Computed values

* orthorhombic (Pca2_1) Hf<sub>0.5</sub>Zr<sub>0.5</sub>O<sub>2</sub>(111) ferroelectric capacitor with Ru(0001) electrodes at zero bias, 6 cation planes thick, ordered alloy, hcp Ru strained to fit the film, abrupt single-domain model, polarization counted from cubic fluorite, with 1/2 O added and 1/2 H added for each outermost cation at its top interface, polarized toward the top interface, at the interface that the polarization points toward: r2SCAN+rVV10 (remark: not checked against measurements; the film became distorted at an interface; the film reconstructed here) 2D density of Hf(film)···Ru(electrode) close contacts 13.3 per nm², minimum distance between Hf in the film and Ru in the electrode 3.19 Å, average Hf(film)–Ru(electrode) contact distance 3.56 Å, 2D density of Zr(film)···Ru(electrode) close contacts 11.0 per nm², minimum distance between Zr in the film and Ru in the electrode 3.40 Å, average Zr(film)–Ru(electrode) contact distance 3.52 Å